Q: What does HSE06 give for TaCo2 (Fd-3m) ((001)-plane biaxial strain: +1.5%, cell clamped out of plane)?
A: The computed energy band gap is 0.00 eV.

Q: What does r²SCAN+rVV10 give for ZrSi2 (Cmcm)?
A: The computed energy band gap is 0.00 eV.
Experiment gives it a band gap of 0 eV (metallic, no gap).

Task: estimate the PBEsol result for Ca2WInO6 (Fm-3m) (at 6 GPa).
Answer: computed energy band gap 0.00 eV

Q: What does HSE06+D3 give for alpha-KrF2 (at 2 GPa)?
A: The computed energy band gap is 5.22 eV.

Task: estimate the LDA result for In3GaN3Sb (P3m1) (under uniaxial strain of +1.5% in the [0001] direction).
Answer: computed energy band gap 0.00 eV

Task: estimate the SG4 result for C18H8N4O2 (C2/m) (at 1 GPa).
Answer: computed energy band gap 1.28 eV

Q: What does r2SCAN give for SrCaAgMg (Pm)?
A: The computed energy band gap is 0.00 eV.

Q: What does PBEsol give for MgHg2SSe2 (P3m1)?
A: The computed energy band gap is 0.00 eV.

Q: What does evGW0@PBEsol give for Cs2PdHgBr6 (I4/mmm)?
A: The computed energy band gap is 2.48 eV.

Q: What does r2SCAN give for UMo2 (Cmcm)?
A: The computed energy band gap is 0.00 eV.

Q: What does BEEF-vdW give for WCl3 (Pm-3m) (remark: doubtful: a missing or small moment may come from starting with too little spin, or none)?
A: The computed energy band gap is 0.00 eV.

Q: What does DD-RSH-CAM give for FeC6Ge2N6 (P-3) (at 2 GPa) (remark: doubtful: the cells may differ in a second way, such as a distortion that only some of them made, so their differences needn't come from the stated change)?
A: The computed energy band gap is 5.86 eV.

Task: estimate the DD-RSH-CAM result for BaTaSbO6 (P312).
Answer: computed energy band gap 5.99 eV

Task: estimate the optB88-vdW result for Hf2Co7 (C2/m).
Answer: computed energy band gap 0.00 eV

Task: estimate the PBEsol result for Tl2HCl (P4/mmm).
Answer: computed energy band gap 0.24 eV

Task: estimate the HSE06+D3 result for n-butane (C4H10).
Answer: computed energy band gap 8.48 eV